Simulation summary

Task: estimate the r2SCAN result for RbFeCl₃ (Pm-3m) (-1.5% uniaxial strain along [001]).
Answer: net magnetic moment μ 0.00 Bohr magnetons per atom

Q: What does PBEsol give for KFeF₆ (R-3)?
A: The ΔHf is -2.12 eV atom⁻¹.

Task: estimate the MACE-MPA-0 (machine-learned potential) result for TmZnSn (P6₃/mmc).
Answer: ΔHf -0.47 eV atom⁻¹

Task: estimate the GAM result for Ru₄Pt₃ (Imm2).
Answer: near-Fermi-level density of states (DOS, window half-width ≈ 0.2 eV) 1.153 states/eV per atom

Q: What does PET-OMat-S (machine-learned potential) give for Pt7Ni4 (P-1)?
A: The ΔHf is -0.06 eV atom⁻¹.

Task: estimate the LDA result for LaFeGa5 (P4/mmm) (remark: not the ground state; doubtful).
Answer: near-Fermi-level density of states (DOS, window half-width ≈ 0.2 eV) 0.467 states/eV per atom

Q: What does SevenNet-l3i5 (machine-learned potential) give for MnPt₃Se₈ (C2/m) (remark: doubtful: it includes the strain energy of another functional's geometry)?
A: The ΔHf is -0.39 eV atom⁻¹.

Q: What does DD-PBE0 give for CaPbTeO₆ (P312) (on the lattice of SrPbTeO6)?
A: The theoretical band gap is 3.87 eV.

Task: estimate the SevenNet-l3i5 (machine-learned potential) result for NaSbO3 (Cmcm) (+1% uniaxial strain along [010]).
Answer: energy relative to the unstrained structure 0.844 meV atom⁻¹ and axial stress under uniaxial loading (tensile positive) 2.244 GPa

Q: What does LDA give for NaAlS₂ (P-3m1) (remark: without LO-TO splitting)?
A: The top zone-centre optical mode is 454 cm⁻¹.

Task: estimate the rSCAN result for Zr₂GeAsTe₂ (P-4m2).
Answer: theoretical band gap 0.00 eV

Task: estimate the r2SCAN result for Ti₇In (Cmmm) (at 3 GPa).
Answer: near-Fermi-level density of states (DOS, window half-width ≈ 0.2 eV) 1.198 states/eV per atom

Task: estimate the PET-OMat-S (machine-learned potential) result for Ti₃Sn₅ (Pmmm).
Answer: average volume per atom 21.6 Å3/atom

Task: estimate the PBEsol result for Na₂PuCl₆ (C2/m).
Answer: maximum atom-resolved spin moment 3.952 μ_B

Task: estimate the rev-vdW-DF2 result for AgAuNiSb (P3m1).
Answer: ΔHf 0.19 eV atom⁻¹

Q: What does r2SCAN+SOC give for RbAu₂PSe₄ (I222) (+1.5% biaxial strain in the (001) plane)?
A: The hole effective mass mh* harmonically averaged over directions is 0.802 m0, the energy relative to the unstrained structure is 1.904 meV atom⁻¹ and the average in-plane normal stress (+ tensile, − compressive) is 0.678 GPa.

Q: What does PBEsol give for Co₃Zn₂ (P4/mmm) (remark: doubtful)?
A: The net magnetic moment μ is 0.75 Bohr magnetons per atom.

Q: What does PBEsol give for PdZn7 (Fm-3m)?
A: The theoretical band gap is 0.00 eV.

Task: estimate the r2SCAN result for MgMnCu₄Zn₂ (P4/mmm).
Answer: ΔHf -0.09 eV atom⁻¹

Task: estimate the B1WC result for AgC4P3 (Ima2).
Answer: theoretical Eg (direct) 0.627 eV and 50th-percentile optical transition energy 1.902 eV

Q: What does PBEsol give for Ba2LaTaO6 (R-3)?
A: The average volume per atom is 15.9 Å3/atom.

Q: What does HSE06 give for RbLiMoO₄ (lithium rubidium molybdate) (P6₃) (remark: doubtful: the cell is unstable against strain in DFT)?
A: The c11 is 38.04 GPa, the c12 is 13.77 GPa, the c13 is 13.37 GPa, the c33 is 54.18 GPa and the c44 is -4.41 GPa.

Q: What does HSE06 give for Zn3Al2S5Se (R3)?
A: The unit-cell parameter a is 6.677 Å, the unit cell dimension c is 18.40 Å, the density ρ is 3.432 g/cc and the ⟨dNN⟩ is 2.302 Å.

Q: What does HSE06 give for Sc6SnGeS4 (C2/m) (+2% uniaxial strain along [010], other dimensions held)?
A: The theoretical band gap is 0.00 eV.

Task: estimate the r2SCAN result for Cu₂CdSnSeTe₃ (P1).
Answer: density ρ 5.911 g/cc, ⟨dNN⟩ 2.559 Å, unit-cell parameter a 7.463 Å, b lattice parameter 7.487 Å and unit cell dimension c 8.708 Å

Q: What does MS-B86bl give for KAt (potassium astatide) (F-43m)?
A: The ΔHf is -1.51 eV atom⁻¹.

Task: estimate the HSE06 result for B2 NiMn (Pm-3m) (+2% uniaxial strain along [001]).
Answer: near-Fermi-level density of states (DOS, window half-width ≈ 0.2 eV) 0.133 states/eV per atom, spin polarisation of the electronic states near the Fermi level 100 %, maximum atom-resolved spin moment 4.078 μ_B, energy relative to the unstrained structure 1.464 meV atom⁻¹ and axial stress under uniaxial loading (tensile positive) 2.429 GPa

Q: What does PET-MAD-S 1.6 (machine-learned potential) give for HfTiGe (P4/nmm)?
A: The ΔHf is -0.73 eV atom⁻¹.

Task: estimate the LDA result for BaSnAs (P2₁/m) (remark: doubtful).
Answer: near-Fermi-level density of states (DOS, window half-width ≈ 0.2 eV) 0.586 states/eV per atom

Q: What does r2SCAN give for LaPtAsO (P4/nmm)?
A: The near-Fermi-level density of states (DOS, window half-width ≈ 0.2 eV) is 0.359 states/eV per atom.

Q: What does r2SCAN+D3(BJ)-ATM give for C₆H₅NO₃ (P2₁/m) (at 4 GPa)?
A: The theoretical band gap is 2.52 eV.

Q: What does rMS-RPBEl give for Fe₈Al₂Si (C2/m) (spins ferromagnetic) (remark: doubtful: it includes the strain energy of another functional's geometry)?
A: The ΔHf is -0.18 eV atom⁻¹.